Simulation summary

We ran r2SCAN+rVV10 on Cs<sub>2</sub>CdBr<sub>2</sub>F<sub>2</sub> in I4/mmm and found that its energy spacing of the two uppermost valence bands is 0.00 eV.
When the Sr-Pd-Au compound SrPd<sub>2</sub>Au in R-3m is calculated with r²SCAN, the resistivity–mean free path product along the worst axis is 33.0 ×10⁻¹⁶ Ω m².
We ran r²SCAN on the Sc-Ni-Cu compound ScNi<sub>2</sub>Cu in I4/mmm and found that its EFG tensor eigenvalue V<sub>zz</sub> for Sc is -0.69 ×10²¹ V/m², its electric field gradient asymmetry η at the scandium nucleus is 0.00, its size of the Sc NMR quadrupolar coupling C<sub>Q</sub> is 3.65 MHz, its highest ν<sub>NQR</sub>(Sc) is 0.781 MHz, its EFG tensor eigenvalue V<sub>zz</sub> for Ni is 4.22 ×10²¹ V/m² and its electric field gradient asymmetry η at the nickel nucleus is 0.00.
We ran r²SCAN on the Sc-Co-Pt compound Sc<sub>12</sub>Co<sub>6</sub>Pt in Im-3 and found that its mean Bader charge on scandium atoms is 1.27 e, its mean Bader charge on cobalt atoms is -1.83 e and its mean Bader charge on platinum atoms is -3.09 e.
When YPt<sub>5</sub>Si<sub>2</sub> (yttrium platinum silicide) in Immm is calculated with r²SCAN, the ħω_p (intraband, unscreened) is 3.62 eV, the lowest unscreened intraband plasma energy over electric-field directions is 3.17 eV, the lowest plasmon frequency is 17.67 eV, the α<sub>s</sub> (opaque sample) is 44 %, the daylight transmittance of a 10 nm film is 24 % and the hyperbolic bandwidth is 0.00 eV.
We ran r²SCAN on Ti2RuIr in P4/mmm and found that its size of the Ru NMR quadrupolar coupling C<sub>Q</sub> is 5.73 MHz and its highest ν<sub>NQR</sub>(Ru) is 1.72 MHz.
We ran r2SCAN+U on Ca<sub>2</sub>CuF<sub>6</sub> (calcium copper fluoride) in Cmce and found that its EFG tensor eigenvalue V<sub>zz</sub> for Ca is -0.78 ×10²¹ V/m², its electric field gradient asymmetry η at the calcium nucleus is 0.30, its size of the Ca NMR quadrupolar coupling C<sub>Q</sub> is 0.765 MHz, its highest ν<sub>NQR</sub>(Ca) is 0.162 MHz, its EFG tensor eigenvalue V<sub>zz</sub> for Cu is -16.3 ×10²¹ V/m² and its electric field gradient asymmetry η at the copper nucleus is 0.03.
When Ag<sub>5</sub>Sb (silver antimonide) in P-62m is calculated with r²SCAN, the mean Bader atomic volume of silver is 17.9 Å³ and the mean Bader atomic volume of antimony is 22.5 Å³.
We ran r²SCAN on PbEuF<sub>7</sub> (lead europium fluoride) in P2<sub>1</sub> and found that its saturation magnetization is 0.48 T.
When rhombohedral RbLi2PuI6 in R3 is calculated with r2SCAN+rVV10, the energy above the ground-state hull is 50 meV/atom, the cohesive energy (E<sub>coh</sub>) is 3.07 eV per atom, the crystal density is 4.80 g/cc and the SOC-corrected formation energy is -1.398 eV per atom.
We ran r²SCAN on the Hf-Pd-In compound Hf<sub>6</sub>PdIn<sub>2</sub> in P-62m and found that its CIELAB lightness is 77, its CIELAB a* is -2, its b* coordinate in CIELAB colour space is 1 and its C* is 2.
When the Sr-Co-Ga compound SrCo<sub>2</sub>Ga<sub>2</sub> in I4/mmm is calculated with r²SCAN, the theoretical band gap is 0.00 eV.